Formula, Symmetry, Method, Result
La2YP2, No. 127, r²SCAN+rVV10, Js 0.043 T; spin polarization at the Fermi level 25 %
ZnMnO(AsO4), No. 62, r²SCAN+U, Js 0.46 T
La4SnSbN, No. 63, r²SCAN+rVV10, Js 0.074 T; spin polarization at the Fermi level 16 %
K2NpF6, No. 71, r2SCAN meta-GGA, Js 0.23 T
Hf2CrAl3, No. 194, r2SCAN meta-GGA, Js 0.26 T; spin polarization at the Fermi level -3 %
CrHBr4, No. 15, r²SCAN+U+rVV10, Js 0.21 T
Pd9Pt2Ag, No. 123, r2SCAN meta-GGA, Js 0.23 T; spin polarization at the Fermi level -36 %
CoNiGa2, Fm-3m, r2SCAN meta-GGA, Js 0.33 T; spin polarization at the Fermi level 23 %